* SrB2S4 (R-3, rhombohedral): r²SCAN+rVV10 net spin moment 0.00 Bohr magnetons per atom
* NaTeF5 (Pnma, orthorhombic): r²SCAN+rVV10 net spin moment 0.00 Bohr magnetons per atom
* Bi16FeSn15O56 (P-1, triclinic): r2SCAN net spin moment 0.02 Bohr magnetons per atom
* BaBe2(BO3)2 (Fddd, orthorhombic): r2SCAN net spin moment 0.00 Bohr magnetons per atom
* ScCu2Zn9 (I41/amd, tetragonal): r2SCAN net spin moment 0.00 Bohr magnetons per atom
* BaMg5Ge2 (Immm, orthorhombic): r2SCAN net spin moment 0.00 Bohr magnetons per atom
* TmMoO4 (P-1, triclinic): r2SCAN (remark: 4f moments left out) net spin moment 0.00 Bohr magnetons per atom
* EuMgPd (Pnma, orthorhombic): r²SCAN+rVV10 (remark: the magnetic order is undecided) net spin moment 2.37 Bohr magnetons per atom
* (NO2)NbF6 (Cmmm, orthorhombic): r²SCAN+rVV10 net spin moment 0.00 Bohr magnetons per atom
* Pd48BP15 (Cm, monoclinic): PBEsol net spin moment 0.00 Bohr magnetons per atom
* Li23AgMn4Cl32 (C2/m, monoclinic): r²SCAN+U (remark: the magnetic order is undecided) net spin moment 0.00 Bohr magnetons per atom
* C5H3NI2 (Fmm2, orthorhombic): r²SCAN+rVV10 net spin moment 0.00 Bohr magnetons per atom
* NiGaO3 (P-1, triclinic): r²SCAN+U (remark: the magnetic order is undecided) net spin moment 0.00 Bohr magnetons per atom
* SbC2N2H5F6 (P21/c): r²SCAN+rVV10 net spin moment 0.00 Bohr magnetons per atom
* PdAl8Si7O28 (P1, triclinic): r2SCAN net spin moment 0.00 Bohr magnetons per atom
* CdPd3S4 (P42/m): r²SCAN+rVV10 net spin moment 0.00 Bohr magnetons per atom
* antiperovskite Co3ZnN: r2SCAN net spin moment 0.71 Bohr magnetons per atom
* Ge4(CO3)Br6·H2O (P21/m, monoclinic): r²SCAN+rVV10 net spin moment 0.00 Bohr magnetons per atom
* LiTi2Ir3 (P4/mmm, tetragonal): r2SCAN (remark: the magnetic order is undecided) net spin moment 0.01 Bohr magnetons per atom
* CaCuAs2O7 (P21/c, monoclinic): r2SCAN net spin moment 0.00 Bohr magnetons per atom
* B2 ScMg (Pm-3m, cubic): r2SCAN (remark: the magnetic order is undecided) net spin moment 0.00 Bohr magnetons per atom
* Ca2SeI2 (R-3m, rhombohedral): HSE06+D3 net spin moment 0.00 Bohr magnetons per atom
* Ag16Cd7TiSi8O32 (P1, triclinic): r2SCAN net spin moment 0.00 Bohr magnetons per atom
* HgBeS2 (I-42d, tetragonal): HSE06 net spin moment 0.00 Bohr magnetons per atom
* ZrFe3 (P63/mmc): r2SCAN net spin moment 1.51 Bohr magnetons per atom
* Sc5TaC4 (C2/m, monoclinic): r²SCAN+rVV10 net spin moment 0.00 Bohr magnetons per atom
* Pb2MnWO6 (Fm-3m, cubic): r²SCAN+U net spin moment 0.00 Bohr magnetons per atom
* Ti3NiSi3 (C2/m, monoclinic): r2SCAN net spin moment 0.00 Bohr magnetons per atom
* Cs2Sr3Cl8 (C2/m, monoclinic): r²SCAN+rVV10 net spin moment 0.00 Bohr magnetons per atom
* Tm2Ni4Ga3 (Cmce, orthorhombic): r2SCAN (remark: 4f moments left out) net spin moment 0.00 Bohr magnetons per atom
* DyCuIn (F-43m, cubic): r2SCAN (remark: 4f moments left out) net spin moment 0.00 Bohr magnetons per atom
* Cr2V4O13 (P21/c, monoclinic): r²SCAN+U net spin moment 0.00 Bohr magnetons per atom